Computed values

Calculations on interstitial H in amorphous In-Ga-O with an In/Ga atomic ratio of 3/1 (180-atom cell, configuration 6, Fermi energy at the conduction band edge, ½H2 reference) with DFT-HSE06 (remark: a learned potential made the glass; the activation energy is too high, to judge by measurements) yield a formation energy of the most stable site plus percolation barrier for migration, charge +1 of 0.02 eV.